Computed values

InGaZnO<sub>4</sub> (amorphous, quench rate = 270 K/ps), O atom (neighbours Ga at 1.89 Å (which has 3 O), Zn at 2.03 Å (4 O), Ga at 2.10 Å (5 O), In at 2.28 Å (6 O); 2.68 Å from the defect) at an O vacancy (charge +1; the missing O was bonded to 1 In, 1 Ga and 2 Zn; nearest metals Ga at 1.7 Å, In at 2.4 Å, Zn at 2.4 Å, Zn at 2.9 Å and Zn at 3.4 Å) | HSE06 on r2SCAN geometries (remark: not checked against measurements; a learned potential made the glass; the structure isn't a minimum in HSE06; this form is never the stable one in HSE06) | oxygen-17 isotropic hyperfine coupling (HFC): -44.5 MHz | smallest-magnitude principal component of the oxygen-17 hyperfine interaction: -34.9 MHz | principal value of A(¹⁷O) with the second-largest magnitude: -35.3 MHz | ¹⁷O hyperfine coupling A<sub>zz</sub> (largest-magnitude principal value): -63.4 MHz
amorphous In-Ga oxide (In:Ga = 1:2), O atom (neighbours Ga at 1.80 Å (which has 3 O), Ga at 1.84 Å (4 O), In at 2.17 Å (6 O); 3.1 Å from the defect) at an O vacancy (charge +1; the missing O was bonded to 1 In and 3 Ga; nearest metals Ga at 1.8 Å, Ga at 1.8 Å, Ga at 2.3 Å, In at 2.8 Å and Ga at 3.1 Å) | r²SCAN (remark: not checked against measurements; a learned potential made the glass; this form is never the stable one in HSE06) | oxygen-17 isotropic hyperfine coupling (HFC): -41.8 MHz | smallest-magnitude principal component of the oxygen-17 hyperfine interaction: -34.5 MHz | principal value of A(¹⁷O) with the second-largest magnitude: -34.8 MHz | ¹⁷O hyperfine coupling A<sub>zz</sub> (largest-magnitude principal value): -56.2 MHz
amorphous Ga-Zn-O with Ga:Zn = 1:2, O atom (neighbours Ga at 1.80 Å (which has 3 O), Zn at 1.87 Å (4 O), Zn at 1.91 Å (4 O); 2.91 Å from the defect) at an O vacancy (charge +1; the missing O was bonded to 2 Ga and 1 Zn; nearest metals Ga at 1.7 Å, Zn at 1.9 Å, Zn at 2.5 Å, Ga at 3.2 Å and Zn at 3.6 Å) | HSE06 on r2SCAN geometries (remark: not checked against measurements; a learned potential made the glass; this form is never the stable one in HSE06) | oxygen-17 isotropic hyperfine coupling (HFC): -37.2 MHz | smallest-magnitude principal component of the oxygen-17 hyperfine interaction: -26.3 MHz | principal value of A(¹⁷O) with the second-largest magnitude: -26.6 MHz | ¹⁷O hyperfine coupling A<sub>zz</sub> (largest-magnitude principal value): -58.6 MHz
amorphous In-Ga-Zn oxide (In:Ga:Zn = 1:3:2), O atom (neighbours Ga at 1.86 Å (which has 3 O), Ga at 1.88 Å (4 O), In at 2.23 Å (5 O); 3.09 Å from the defect) at an O vacancy (charge +1; the missing O was bonded to 1 In, 1 Ga and 1 Zn; nearest metals Ga at 1.7 Å, Zn at 2.0 Å, In at 2.5 Å, Ga at 3.1 Å and In at 3.4 Å) | HSE06 on r2SCAN geometries (remark: not checked against measurements; a learned potential made the glass; this form is never the stable one in HSE06) | oxygen-17 isotropic hyperfine coupling (HFC): -50.2 MHz | smallest-magnitude principal component of the oxygen-17 hyperfine interaction: -35.3 MHz | principal value of A(¹⁷O) with the second-largest magnitude: -35.7 MHz | ¹⁷O hyperfine coupling A<sub>zz</sub> (largest-magnitude principal value): -79.6 MHz